Simulation summary

a single Pd adatom on bare rutile TiO2(110), unreacted with the surface by HSE06+D3(BJ)//r2SCAN+rVV10 (remark: the same calculation in r2SCAN+rVV10 missed its lab check; depends on the slab's thickness) → binding energy against the free atom (positive if bound) 1.61 eV
a single In adatom on monolayer 1T-HfS2, unreacted with the surface by rev-vdW-DF2 (remark: the same calculation in r2SCAN+rVV10 missed its lab check) → binding energy against the free atom (positive if bound) 2.34 eV
single Mn adatom on θ-TaN(0001), with a full layer of NH in the places of the next N, unreacted with the surface by PBEsol (remark: the same calculation in r2SCAN+rVV10 missed its lab check; rests on an intact structure that is metastable against reacting with the surface; an idealized termination) → binding energy against the free atom (positive if bound) 2.99 eV
individual Re adatom on the (2×1) reconstruction of Si(100) with all dimer atoms singly H-terminated, including any reaction with the surface by PBEsol (remark: the same calculation in r2SCAN+rVV10 missed its lab check; an atom lies within the surface; it reacts with the surface, and a lower structure may well be missing) → binding energy against the free atom (positive if bound) 6.17 eV
isolated Sn adatom on F-terminated TiN(111) (a full F monolayer in place of the next N layer), unreacted with the surface by r2SCAN+rVV10 (remark: this method missed its lab check; rests on an intact structure that is metastable against reacting with the surface; an idealized termination) → binding energy against the free atom (positive if bound) 0.39 eV
single Nb adatom on uncoated ZrN(100), unreacted with the surface by PBEsol (remark: the same calculation in r2SCAN+rVV10 missed its lab check; the program warned about an electronic state) → binding energy against the free atom (positive if bound) 4.56 eV
single W adatom on bare Si0.5Ge0.5(100), with buckled dimers (p(2×2)), including any reaction with the surface by PBEsol (remark: the same calculation in r2SCAN+rVV10 missed its lab check; may include a change of the surface itself; it reacts with the surface, and a lower structure may well be missing) → binding energy against the free atom (positive if bound) 6.42 eV
a single Nb adatom on Ir(111), unreacted with the surface by RPBE (remark: the same calculation in r2SCAN+rVV10 missed its lab check) → binding energy against the free atom (positive if bound) 6.58 eV
Re/β-Mo2N(001) (single adatom, clean surface), unreacted with the surface by PBEsol (remark: the same calculation in r2SCAN+rVV10 missed its lab check; rests on an intact structure that is metastable against reacting with the surface) → binding energy against the free atom (positive if bound) 6.03 eV
single Sn adatom on β-Si3N4(10-10) with 4.5 NH2 and 4.5 NH per nm², unreacted with the surface by PBEsol (remark: the same calculation in r2SCAN+rVV10 missed its lab check; may include a change of the surface itself; the program warned about an electronic state) → binding energy against the free atom (positive if bound) 1.33 eV
single Au adatom on 1L-MoTe2, unreacted with the surface by r2SCAN+rVV10 (remark: this method missed its lab check) → binding energy against the free atom (positive if bound) 1.39 eV
a single Fe adatom on monolayer MoSe2, unreacted with the surface by rev-vdW-DF2 (remark: the same calculation in r2SCAN+rVV10 missed its lab check) → binding energy against the free atom (positive if bound) 1.85 eV